First-principles data

CaNi₂Al₂ (P4/nmm, tetragonal); r2SCAN; ε2 at 0.5 eV excluding the intraband (Drude) term: 107; ε2 at 0.75 eV excluding the intraband (Drude) term: 60; ε2 at 1 eV excluding the intraband (Drude) term: 37; ε2 at 1.25 eV excluding the intraband (Drude) term: 22; ε2 at 1.5 eV excluding the intraband (Drude) term: 14; ε2 at 2 eV excluding the intraband (Drude) term: 15
Li2GaAlO4 (Pmn21); r2SCAN; density-of-states mass of conduction electrons: 0.44 m₀; CB effective density of states at 300 K: 7.3e+18 per cm³; energy offset of the second conduction band from the first: 2.78 eV; effective hole mass: 3.1 m₀; hole DOS effective mass: 7.1 m₀; effective density of states at the valence band edge at 300 K: 4.7e+20 per cm³
NaNi₄P₃ (P4/mmm, tetragonal); r2SCAN; formation energy from the elements: -0.56 eV/atom
La₂FeAuN (P4/mmm, tetragonal); r2SCAN; La 5d projected DOS at the Fermi level (states/eV per La atom): 0.71; La 4f projected DOS at the Fermi level (states/eV per La atom): 0.090; Fe 3d projected DOS at the Fermi level (states/eV per Fe atom): 0.43; Au 5d projected DOS at the Fermi level (states/eV per Au atom): 0.095; N 2p projected DOS at the Fermi level (states/eV per N atom): 0.044
KEuCr₂O₈ (C2/m, monoclinic); HSE06; calculated minimum direct band gap: 3.34 eV
Sc6As2Te3Se (C2/m); r2SCAN; stiffness coefficient c46: -7.6 GPa
Co₃Ni (P6̄m2, hexagonal); r²SCAN + SOC; spin contribution to the magnetization: 1.67 T
BaMgS2 (Pnma); r²SCAN+rVV10; conduction-band effective mass along b: 0.35 m₀; electron mass parallel to the c-axis: 0.53 m₀; me* along a: 0.86 m₀
NaLiBe2F6 (C2/c); r2SCAN; distance between the nearest beryllium and fluorine atoms: 1.52 Å; distance between the nearest lithium and fluorine atoms: 1.85 Å; distance between the nearest sodium and fluorine atoms: 2.21 Å
Ca₆Mg₂O (Fm3̄m, cubic); r2SCAN; ε2 at 0.5 eV excluding the intraband (Drude) term: 40; ε2 at 0.75 eV excluding the intraband (Drude) term: 19; ε2 at 1 eV excluding the intraband (Drude) term: 21; ε2 at 1.25 eV excluding the intraband (Drude) term: 23; ε2 at 1.5 eV excluding the intraband (Drude) term: 14; ε2 at 2 eV excluding the intraband (Drude) term: 8.5
ScMg₂Ni (I4/mmm, tetragonal); r2SCAN; EFG Vzz (Sc): 1.21 ×10²¹ V/m²; EFG asymmetry parameter η at the Sc site: 0.00; absolute value of eQV_zz/h at the scandium nucleus: 6.41 MHz; highest-frequency Sc NQR line: 1.37 MHz
Mg₃Bi (Pm3̄m, cubic); r2SCAN; lightness (L*): 84; redness (a*): 2; CIE b*: 0.00; C*: 2
Mg₉In₂Al (P4/mmm, tetragonal); r2SCAN; lightness (L*): 93; redness (a*): 0.00; CIE b*: -1; C*: 1
BaYAgS₃ (Cmcm, orthorhombic); r2SCAN; E_hull: 0.0 meV atom⁻¹; cohesive energy (E_coh): 4.89 eV/atom; density: 4.87 g/cm^3
Au₄Ga₂Bi₃ (C2/m, monoclinic); r2SCAN; compression modulus: 69 GPa
BaCdPoO (P6₃mc, hexagonal); r²SCAN+rVV10 shifted to the HSE06 gap; calculated absorption threshold measured from the band-gap energy: 0.03 eV; direct absorption edge (α = 10 μm⁻¹): 2.47 eV; absorption coefficient at 589 nm from direct transitions: 4.8 per μm; ideal solar cell efficiency for a 0.5 μm thick absorber with direct absorption only: 29.4 %
Ni₂Mn₃Ti(PO₄)₆ (P1, triclinic); r²SCAN+U; stiffness coefficient c11: 235 GPa; stiffness coefficient c12: 107 GPa; stiffness coefficient c13: 96.8 GPa; stiffness coefficient c22: 249 GPa; stiffness coefficient c23: 98.6 GPa; stiffness coefficient c33: 205 GPa
W₆MoCr (Cmmm, orthorhombic); r2SCAN; compression modulus: 299 GPa
Y₄AuSe₂S (P2/m, monoclinic); r2SCAN; distance between the nearest yttrium and sulfur atoms: 2.83 Å; distance between the nearest yttrium and gold atoms: 2.84 Å; distance between the nearest yttrium and selenium atoms: 2.92 Å
C₇H₆ClNO₅ (P1̄, triclinic); r²SCAN+rVV10; mean C Bader volume: 9.2 Å3; mean H Bader volume: 3.7 Å3; mean O Bader volume: 16.5 Å3; mean N Bader volume: 6.5 Å3; mean Cl Bader volume: 28.7 Å3
Ac3MnGa2O9 (C2/m); r²SCAN + SOC; Mn orbital moment for magnetization along [1 0 −0.79]: -0.021 Bohr magnetons; Mn orbital moment for magnetization along [0.40 0 1]: -0.002 Bohr magnetons
Zr₆In₂S (Fm3̄m, cubic); r2SCAN; distance between the nearest zirconium and sulfur atoms: 2.48 Å; distance between the nearest zirconium and indium atoms: 3.29 Å
SrCa₂S₃ (P3̄m1, trigonal); r2SCAN; B/G: 1.46; longitudinal sound velocity vL: 6.11 km s⁻¹; transverse sound velocity: 3.66 km s⁻¹; average sound speed v_avg: 4.04 km s⁻¹; ΘD: 414 K; minimum phonon thermal conductivity: 0.88 W m-1 K-1
FeNiB (Ima2, orthorhombic); r2SCAN; stiffness coefficient c11: 335 GPa; stiffness coefficient c12: 186 GPa; stiffness coefficient c13: 209 GPa; stiffness coefficient c22: 403 GPa; stiffness coefficient c23: 175 GPa; stiffness coefficient c33: 389 GPa
CaAu₂SnSe₄ (I222, orthorhombic); r²SCAN+rVV10; volume: 27.1 Å³ per atom
BiZrO4 (Cmmm); r2SCAN; EFG Vzz (Bi): -11.7 ×10²¹ V/m²; EFG asymmetry parameter η at the Bi site: 0.46; absolute value of eQV_zz/h at the bismuth nucleus: 119 MHz; highest-frequency Bi NQR line: 19.5 MHz; EFG Vzz (Zr): 9.76 ×10²¹ V/m²; EFG asymmetry parameter η at the Zr site: 0.35
MgAg₁₄Au (Amm2, orthorhombic); r2SCAN; average Bader charge of Mg: 1.57 e; average Bader charge of Ag: -0.06 e; average Bader charge of Au: -0.68 e
Rh₂IrO₆ (Pnnm, orthorhombic); r2SCAN; ρλ product along the least favorable axis: 51.5 ×10⁻¹⁶ Ω m²
LiGaI4 (P21/c); r²SCAN+rVV10; average Bader charge of Li: 0.91 e; average Bader charge of Ga: 1.05 e; average Bader charge of I: -0.49 e
Ti₄InC (Cmcm, orthorhombic); r2SCAN (remark: elastically unstable); density: 5.58 g/cm^3
Ba₄Bi₃InO₁₂ (Im3̄m, cubic); r2SCAN; wavelength of the reflectance dip: 720 nm; R at the reflectance dip: 2 %
CoRhIr₂ (I4/mmm, tetragonal); r2SCAN; volume: 13.4 Å³ per atom